Relaxed structures from a DFT study of an O vacancy near the interface of orthorhombic HfO2(100) on amorphous SiO2

They can include metastable forms and reference structures, such as a clean host or a free molecule. Learned potentials proposed many of the starting structures, and made any amorphous part.

A periodic cell (Hf100O347Si74, charge +2), relaxed in HSE06:
521
Lattice="11.312 11.2991 0 -11.2096 11.2991 0 0 0 25.829" pbc="T T T"
O -0.098 10.214 0.019
O -1.574 19.242 0.026
O -0.049 21.506 0.047
O 2.87 5.995 0.148
O 6.761 12.363 0.148
O -6.319 7.626 0.204
O 4.939 7.64 0.213
O -4.016 8.821 0.244
O -4.484 12.343 0.182
O 2.919 17.296 0.158
O 0.343 6.731 0.305
O 7.238 8.824 0.29
O -1.935 13.188 0.306
O 9.32 13.181 0.299
O 0.385 18.038 0.335
O -8.814 10.895 0.387
O 2.444 10.903 0.382
O 4.908 15.423 0.44
O -6.349 15.398 0.493
Hf -2.174 4.083 0.942
Hf 1.085 4.927 0.943
Hf -8.793 13.109 0.946
Hf 2.459 13.114 0.936
Hf -2.132 15.384 0.968
Hf 1.14 16.233 0.957
Hf 0.008 8.548 1.145
Hf -7.721 9.256 1.057
Hf 3.548 9.279 1.08
Hf 0.034 19.85 1.19
Hf 4.624 5.87 1.257
Hf -4.448 10.639 1.264
Hf 6.812 10.675 1.257
Hf 4.665 17.164 1.276
Hf -3.058 7.343 1.366
Hf -0.777 11.887 1.426
Hf 10.479 11.885 1.435
Hf -5.31 14.048 1.4
Hf 5.934 14.072 1.355
Hf -3.019 18.644 1.418
O -2.491 10.679 1.748
O -0.38 3.665 1.844
O 8.757 10.68 1.765
O -6.974 12.853 1.801
O 4.275 12.88 1.799
O -4.703 6.155 1.867
O 1.859 8.403 1.9
O -0.343 14.966 1.867
O -4.658 17.432 1.902
O 1.898 19.701 1.896
O -5.95 10.026 2.402
O 5.35 10.037 2.427
O 1.004 12.358 2.437
O 7.731 14.599 2.421
O 0.951 1.061 2.459
O 2.041 3.36 2.452
O -1.357 7.864 2.512
O -3.508 14.58 2.467
O 2.066 14.661 2.45
O -2.393 5.56 2.552
O -7.112 7.844 2.618
O 4.168 7.859 2.635
O -0.25 10.15 2.639
O -2.35 16.856 2.597
O -1.318 19.172 2.564
O 3.29 5.522 2.676
O 6.526 12.303 2.718
O 3.275 16.832 2.661
O -0.215 21.464 2.677
O -4.723 12.272 2.77
O 0.759 6.07 2.927
O -3.781 8.628 2.944
O 7.492 8.58 3.018
O -8.245 10.648 3.043
O 3.054 10.648 3.007
O 0.775 17.382 2.961
O -1.481 1.595 3.117
O -5.867 15.182 3.121
O 5.349 15.243 3.055
O -1.428 12.88 3.152
Hf 0.289 2.804 3.604
Hf -4.221 5.06 3.622
Hf 2.445 7.245 3.59
Hf -2.019 9.606 3.648
Hf -6.625 11.766 3.592
Hf 4.672 11.798 3.599
Hf 0.318 14.102 3.608
Hf 2.463 18.567 3.593
Hf 9.236 9.632 3.708
Hf -4.167 16.348 3.669
Hf -5.631 8.523 3.933
Hf 1.299 10.77 3.919
Hf 3.461 4.005 4.026
Hf -0.974 6.23 3.976
Hf 5.639 8.53 3.966
Hf -10.006 10.807 3.98
Hf 7.986 13.08 4.008
Hf 3.473 15.315 4.009
Hf -0.945 17.551 4.021
Hf -3.276 13.075 4.057
O -0.935 4.186 4.51
O -5.453 6.474 4.456
O 5.818 6.461 4.5
O 1.304 8.695 4.491
O 8.06 11.026 4.53
O -7.697 13.214 4.496
O 3.512 13.212 4.488
O 1.297 20.015 4.507
O -3.111 11.036 4.55
O -0.894 15.481 4.566
O 0.525 1.259 5.032
O -1.705 8.018 4.998
O -6.201 10.288 5.025
O 5.033 10.297 5.028
O 0.578 12.504 4.976
O 7.335 14.823 5.048
O 2.778 5.761 5.118
O -3.892 14.82 5.133
O 2.786 17.068 5.108
O -1.673 19.35 5.058
O 1.7 3.496 5.223
O -2.809 5.76 5.159
O -7.333 8.025 5.219
O 3.949 8.018 5.246
O -0.536 10.227 5.166
O 1.715 14.785 5.245
O -2.763 17.081 5.215
O 6.202 12.568 5.298
O -0.537 21.617 5.251
O -4.99 12.552 5.374
O -4.319 8.763 5.617
O 0.201 6.456 5.702
O 6.913 8.772 5.698
O -8.808 11.011 5.737
O 2.406 11 5.736
O 4.709 15.527 5.714
O 0.217 17.78 5.745
O 9.188 13.292 5.752
O -6.53 15.488 5.772
O -2.044 13.277 5.898
Hf 0.122 8.51 6.229
Hf 4.618 17.592 6.239
Hf -2.17 4.04 6.255
Hf 4.579 6.285 6.267
Hf -4.418 10.781 6.258
Hf 6.821 10.829 6.269
Hf 2.323 13.033 6.272
Hf -8.891 13.057 6.277
Hf -2.117 15.359 6.315
Hf 0.12 19.879 6.252
Hf -0.861 11.75 6.414
Hf -3.142 7.366 6.52
Hf 1.406 5.068 6.641
Hf -7.623 9.605 6.587
Hf 3.642 9.61 6.592
Hf 10.382 11.907 6.601
Hf 5.897 14.147 6.631
Hf 1.421 16.4 6.638
Hf -3.123 18.677 6.588
Hf -5.352 14.11 6.714
O -4.845 6.173 7.061
O 1.942 8.474 7.126
O -2.592 10.705 7.101
O -4.798 17.459 7.133
O 1.969 19.791 7.121
O -0.341 3.946 7.161
O 8.636 10.779 7.164
O -7.082 12.984 7.228
O 4.155 13.035 7.17
O -0.311 15.224 7.247
O 0.844 1.109 7.599
O -1.379 7.908 7.582
O 0.625 12.568 7.589
O -1.348 19.216 7.634
O 3.191 5.6 7.698
O -5.858 10.169 7.666
O 5.371 10.205 7.654
O 7.673 14.711 7.691
O 3.208 16.937 7.676
O -2.485 5.641 7.764
O -6.976 7.926 7.809
O 4.287 7.932 7.842
O -0.229 10.148 7.75
O -3.502 14.638 7.844
O -2.46 16.949 7.824
O -0.215 21.457 7.802
O 2.008 3.352 7.925
O 6.542 12.452 7.945
O 2.1 14.675 7.925
O -4.74 12.4 8.044
O -3.759 8.482 8.21
O 0.817 6.226 8.313
O 7.496 8.518 8.329
O 3.014 10.855 8.322
O -1.515 1.73 8.417
O -8.181 10.709 8.4
O 5.32 15.241 8.401
O 0.838 17.5 8.356
O -5.913 15.181 8.481
Hf -4.307 5.196 8.838
Hf 2.556 18.705 8.848
Hf 0.195 2.851 8.916
Hf 2.543 7.369 8.861
Hf -2.1 9.677 8.853
Hf 9.18 9.697 8.86
Hf 4.765 11.945 8.925
Hf -4.276 16.499 8.928
Hf -6.516 11.856 8.997
Hf 0.413 14.294 9
Hf -1.034 6.346 9.093
Hf -10.056 10.775 9.14
Hf 1.191 10.755 9.131
Hf -5.557 8.662 9.207
Hf -1.028 17.694 9.163
Hf 5.68 8.674 9.29
Hf 7.952 13.222 9.325
Hf 3.538 15.354 9.327
Hf 3.441 3.992 9.361
O -2.368 11.636 9.537
Hf -3.532 13.263 9.517
O -5.545 6.598 9.631
O 1.284 8.73 9.645
O 1.246 20.02 9.641
O 5.682 6.562 9.695
O -0.975 4.314 9.799
O -0.924 15.631 9.801
O 8.236 11.225 9.939
O -7.682 13.216 9.992
O 3.572 13.284 9.966
O 0.605 1.212 10.104
O -1.578 8.076 10.114
O 0.602 12.54 10.066
O 2.739 5.794 10.248
O 5.116 10.443 10.238
O 2.803 17.127 10.243
O -1.653 19.437 10.217
O -2.86 5.972 10.301
O -0.536 10.251 10.34
O -0.551 21.642 10.334
O -6.079 10.353 10.361
O 7.343 15.023 10.37
O -2.816 17.256 10.375
O -7.384 8.162 10.454
O 3.891 8.156 10.514
O -4.018 15.066 10.544
O 1.607 3.513 10.606
O -3.86 9.217 10.573
O 6.21 12.769 10.591
O 1.678 14.867 10.584
O -5.031 12.664 10.692
O 6.973 8.942 10.941
O 0.04 6.522 10.977
O 4.743 15.646 11.034
O 0.035 17.837 11.006
O -9.016 10.832 11.105
O 2.262 10.85 11.089
O -2.057 13.613 11.068
O -6.612 15.557 11.103
O -2.173 2.22 11.158
Hf -2.241 4.294 11.442
Hf 4.443 6.372 11.444
Hf 0.175 8.602 11.408
Hf 4.502 17.721 11.392
Hf 0.139 19.935 11.41
Hf -1.177 11.797 11.493
Hf 2.249 12.843 11.498
Hf -9.071 12.869 11.5
Hf -2.192 15.606 11.498
Hf -2.968 7.622 11.611
Hf 6.719 10.951 11.633
Hf 10.004 11.725 11.658
Hf 1.249 5.241 11.848
Hf -3.023 18.847 11.83
Hf -4.641 10.692 11.941
Hf 1.315 16.619 11.863
O -4.841 6.647 12.02
Hf 5.964 14.371 12.094
O 6.354 6.354 12.162
Hf -5.343 14.347 12.217
O 1.847 19.469 12.245
O 1.856 8.239 12.285
Hf -8.006 9.482 12.306
Hf 3.381 9.491 12.282
O -2.847 11.258 12.317
O -0.466 4.002 12.499
O 0.383 12.846 12.545
O -0.355 15.343 12.477
O 0.275 1.503 12.604
O 8.441 11.059 12.558
O 3.002 5.819 12.833
O -1.441 8.261 12.792
O 3.119 17.138 12.826
O -2.458 5.927 12.856
O -0.363 10.398 12.878
O 3.563 12.356 12.912
O -1.362 19.467 12.859
O -0.254 21.581 12.906
O -7.813 12.392 12.986
O -2.471 17.102 12.987
O -6.689 7.837 13.077
O 4.604 7.752 13.144
O -4.155 8.785 13.086
O 5.186 10.397 13.052
O 6.172 12.602 13.111
O -3.878 4.018 13.169
O -6.259 10.388 13.23
O -5.199 12.543 13.2
O 1.978 14.634 13.226
O 1.857 3.336 13.273
O -3.772 15.097 13.286
Si 0.254 2.891 13.411
Si -5.14 7.548 13.384
Si 0.367 14.22 13.372
O 7.266 8.275 13.52
Si 6.08 7.234 13.569
O 4.609 14.751 13.555
O 0.777 5.901 13.73
O -6.701 14.756 13.658
Si 4.867 11.851 13.756
O 0.905 17.17 13.77
Si -0.981 9.353 13.947
Si -6.544 11.882 13.853
Si -3.426 5.368 14.042
Si -0.916 20.56 14
O -8.671 9.884 14.135
O 2.715 9.908 14.124
Si -3.42 16.462 14.167
Si 2.243 6.175 14.302
Si 2.382 17.444 14.316
Si 3.109 3.567 14.417
Si 3.238 14.834 14.361
O -4.599 6.463 14.479
O -4.753 17.328 14.622
O 0.294 8.783 14.737
O -0.214 14.029 14.81
O 0.334 19.965 14.813
O -0.324 2.689 14.85
O -2.145 9.601 15.049
Si 1.861 8.986 15.123
O 9.168 9.615 15.103
O 2.83 4.95 15.185
O 2.511 7.499 15.151
O 2.987 16.207 15.164
O 2.631 18.771 15.17
Si 1.893 20.219 15.171
O -2.61 5.099 15.396
O 4.814 12.005 15.375
O 2.901 13.659 15.422
O -6.565 12.031 15.47
O -8.436 13.718 15.506
O -2.53 16.308 15.494
O 0.389 11.654 15.926
O -10.855 11.614 15.965
Si -0.214 13.125 16.146
Si -0.275 1.776 16.184
Si 4.132 13.148 16.337
O -1.766 7.401 16.412
Si -7.209 13.202 16.42
O -1.746 18.679 16.439
O -1.77 12.949 16.533
O 5.061 14.484 16.492
Si -2.107 8.98 16.572
O 1.766 9.585 16.64
O 9.492 12.871 16.593
O -6.249 14.514 16.572
Si -2.043 20.266 16.607
Si -1.894 5.818 16.678
Si -1.834 17.101 16.735
O 1.828 20.825 16.682
O -0.517 5.034 17.002
Si 0.535 10.525 17.101
O -0.43 16.366 17.059
Si 0.607 21.78 17.139
O 0.514 2.651 17.283
O -0.879 9.734 17.321
O 0.585 13.975 17.258
O -3.792 14.404 17.299
O 7.497 14.419 17.259
O -3.534 9.168 17.367
O 7.741 9.17 17.396
O -0.805 20.991 17.377
Si 6.04 14.919 17.704
O 3.704 12.711 17.839
Si -2.571 13.512 17.814
Si 8.678 13.505 17.831
Si -5.236 14.921 17.766
O -7.626 12.756 17.917
O -2.695 5.605 18.041
Si -0.242 3.838 18.079
Si -0.169 15.137 18.096
O 6.089 16.494 18.099
O -2.621 16.883 18.108
O -5.161 16.49 18.172
O -10.35 11.294 18.491
O 0.841 11.347 18.461
O -3.16 12.271 18.642
O -1.597 3.14 18.662
O 8.032 12.306 18.678
O -1.526 14.424 18.658
Si -4.239 8.931 18.844
Si 7.048 8.927 18.869
Si -3.978 5.836 18.957
O 5.568 14.087 19
Si -3.906 17.131 19.014
O -5.853 9.056 19.137
O -5.697 14.075 19.059
O 5.436 9.062 19.156
O 0.664 4.339 19.287
O -3.988 7.404 19.252
O 7.297 7.403 19.289
Si 4.278 13.172 19.306
O 0.724 15.609 19.325
Si -7.001 13.178 19.367
O 1.279 6.894 19.648
O 1.298 18.187 19.674
O -3.529 9.966 19.856
O 7.769 9.961 19.877
Si 0.313 10.936 19.934
Si -2.806 11.4 19.948
Si 8.458 11.411 19.947
Si 0.369 22.233 19.95
O 0.565 9.362 19.994
O 10.036 11.287 19.998
O -1.239 11.216 20.077
O -6.527 11.855 20.131
O 4.753 11.869 20.104
O 0.556 20.653 20.072
Si 1.157 5.434 20.332
O -3.835 5.079 20.368
O -8.219 8.721 20.394
O 3.074 8.714 20.405
O -7.943 13.971 20.43
O 3.318 13.975 20.353
O -3.764 16.382 20.43
Si 1.202 16.723 20.357
Si 1.538 8.226 20.531
Si -6.612 8.78 20.566
Si 4.678 8.792 20.584
Si 1.561 19.519 20.558
O 2.617 5.108 20.91
O 2.673 16.406 20.91
O -10.233 11.749 21.13
O 1.039 11.748 21.106
O -3.26 12.223 21.235
O 5.118 15.643 21.198
O -6.149 15.681 21.226
O -6.107 7.428 21.306
O 5.193 7.449 21.332
O 8.034 12.197 21.263
Si 3.55 3.929 21.442
Si 3.602 15.205 21.405
O 0.171 5.513 21.618
O 0.22 16.795 21.647
O -6.213 9.905 21.666
O 5.058 9.934 21.672
Si -6.536 11.472 21.705
Si 4.734 11.502 21.683
Si -4.644 15.932 21.703
Si 6.622 15.927 21.657
O 1.024 7.942 22.047
O 1.089 19.217 22.083
O 7.288 14.583 22.231
O 3.309 11.758 22.339
O -4.013 14.572 22.277
O -7.958 11.716 22.369
Si -3.995 12.976 22.418
Si 7.283 12.99 22.404
Si -9.527 11.951 22.548
Si 1.737 11.961 22.528
O -5.478 12.357 22.543
O 5.787 12.399 22.515
O -4.774 5.782 22.793
Si 0.438 6.612 22.78
Si -5.818 7.02 22.846
O -4.721 17.084 22.842
Si 0.483 17.893 22.811
Si 5.461 7.037 22.873
O 3.352 3.694 23.038
O 3.4 14.962 23.001
O 1.425 13.425 23.145
O 1.392 2.123 23.154
O -0.916 6.722 23.645
O 4.082 6.712 23.636
O 1.247 10.873 23.638
O 4.126 17.978 23.623
O -5.111 8.22 23.702
O 6.173 8.235 23.727
O -10.038 10.87 23.656
O -0.87 18.022 23.678
O 1.607 6.226 23.814
O -3.143 12.702 23.776
O 8.127 12.715 23.762
O 1.649 17.494 23.842
Si 2.514 2.832 24.122
Si 2.554 14.134 24.107
Si 2.808 6.948 24.635
Si 2.863 18.228 24.632
O 3.36 13.026 24.942
O -7.887 13.024 24.954
O 2.697 19.752 25.147
Si -1.112 6.395 25.229
O 2.632 8.465 25.166
Si -5.393 8.663 25.206
Si 5.877 8.675 25.229
Si -10.118 11.048 25.238
Si 1.149 11.056 25.219
Si -3.309 13.197 25.273
Si 7.952 13.207 25.257
Si -1.071 17.699 25.264
O 1.878 3.545 25.492
O -0.62 4.75 25.5
O 1.925 14.853 25.484
O -0.577 16.053 25.53
O -6.059 10.08 25.623
O 5.204 10.092 25.635
O 7.464 14.701 25.629
O -3.806 14.687 25.662
O 0.592 1.212 25.772
O -2.653 5.852 25.785
O -1.61 7.944 25.812
O 0.638 12.515 25.753
O -2.612 17.152 25.824
